formula & case & theory & shortest B(adsorbate)-Ta(surface) bond length [angstrom] \\
\hline
B$_{2}$H$_{6}$ on the bare tantalum (110) surface & coverage 0.81 per nm², reacted: split into 2 × BH2 (on Ta) and 2 × H (on Ta), 4 B-H bonds opened & rev-vdW-DF2 & 2.29 \\